DFT results

r²SCAN gives Zr$_2$TiN$_2$ (space group R$\bar{3}$m) (remark: the magnetic order is undecided) a net magnetization of 0.03 μ_B/atom.
r²SCAN gives Li$_3$TlCl$_6$ (space group R3) a net magnetization of 0.00 μ_B/atom.
r2SCAN+rVV10 gives Ag3K2RbP2(0001) (space group R-3m, No. 166) a VBM depth below vacuum of 2.29 eV.
r²SCAN gives Sc$_6$Te$_2$Se (space group C2/m) a ρ$_{calc}$ of 4.89 g/cc, a formation energy with respect to competing phases of 28 meV atom⁻¹, an atomisation energy per atom of 4.47 eV per atom and a DOS at E$_F$ of 0.59 per eV per atom.
r2SCAN+rVV10 predicts that ZnGaAlTe$_4$ (space group I$\bar{4}$) has a bulk modulus of 37 GPa.
r²SCAN predicts that the (411) MnNi$_3$Ga surface (space group Immm) has a surface energy of 2.10 J m-2.
r²SCAN gives HfZrN (space group P3m1) (no spin) a volume of 16.0 Å^3/atom.
r2SCAN+rVV10 gives LiMnO$_4$·3H$_2$O (space group P6$_3$mc) a bulk modulus of 29 GPa.
r2SCAN+U predicts that ZnW$_2$O$_6$ (space group Pmn2$_1$) has a heat of formation of -1.94 eV per atom.
HSE gives 2H-ZnSe a theoretical lowest direct bandgap of 2.46 eV. Experiment gives it a band gap of 2.8 eV (wurtzite).
r²SCAN predicts that infinite-layer SrCuO$_2$ has a heat of formation of -1.93 eV per atom.
r²SCAN gives the (100) MgBeSi$_2$P$_4$ surface (space group I$\bar{4}$) a VBM depth below vacuum of 5.02 eV.
r2SCAN+rVV10 predicts that C$_6$H$_6$O$_8$N$_4$ (space group P$\bar{1}$) has a net magnetization of 0.00 μ_B/atom.
r²SCAN gives the (105) Y$_2$BC$_2$ surface (space group I4/mmm) a surface energy of 1.71 J m-2.
derived from diffusion Monte Carlo on cohesion (with LDA's fixed nodes) and from the RPA on formation and cohesion (on r2SCAN's orbitals) gives fluorite-type SrCl$_2$ (space group Fm$\bar{3}$m) a cohesive energy missed by the RPA of 0.19 eV per atom.
r²SCAN gives L12-ordered CoPt$_3$ (remark: not an altermagnet) a current spin polarization P (maximized over direction) of 0.00 %, a max. AM spin splitting of 0.00 eV and a mean altermagnetic spin-splitting energy ⟨ΔE⟩ of 0.000 eV.
r²SCAN predicts that Fe3Al2Si3 (space group P-1) has a ρ$_{calc}$ of 5.31 g/cc, a formation energy with respect to competing phases of -14 meV atom⁻¹ and an atomisation energy per atom of 4.69 eV per atom.
r²SCAN predicts that CuGaSeS (space group Cc) has a net magnetization of 0.00 μ_B/atom.
r²SCAN gives the (20-21) surface of DyMgIn (space group P-62m) a surface energy of 1.15 J m-2.
r2SCAN+DMFT at 600 K with a fixed double counting, paramagnetic predicts that Ir$_3$Si (space group I4/mcm) has a theoretical paramagnetic-phase band gap from dynamical mean-field theory of 0.0 eV, a mass renormalisation factor within DMFT of 1.11, a DMFT local moment μ$_{loc}$ (instantaneous) of 1.31 Bohr magnetons and a DMFT persistent local moment of 0.06 Bohr magnetons.
AFQMC on cohesion (with the RPA's size correction) predicts that Si$_2$BP (space group P222$_1$) has an AFQMC cohesive energy of 4.79 eV per atom and a correlation fraction of the cohesive energy (E$_{coh}$^corr/E$_{coh}$) of 38 %.
r²SCAN gives Rb$_2$Ba$_6$Sb$_5$HO (space group I4/mcm) a heat of formation of -1.29 eV per atom.
the RPA on a reaction (on r2SCAN's orbitals) predicts that Cs$_2$PdH$_6$ (space group Fm$\bar{3}$m) has a RPA H$_2$ removal energy averaged over the entire H$_2$ content of 0.67 eV per molecule.
the RPA on formation and cohesion (on r2SCAN's orbitals) predicts that Ca$_2$P$_2$S$_6$ (space group P2$_1$/c) has a cohesive energy in the random-phase approximation of 3.86 eV per atom and a formation energy in the random phase approximation of -1.24 eV per atom.